Simulation summary

HSE run on rhombohedral YInN2 in R-3m (remark: doubtful: it includes the strain energy of another functional's geometry) finished: configurational energy (P-3m1 ordering taken as zero) = -18.28 meV per atom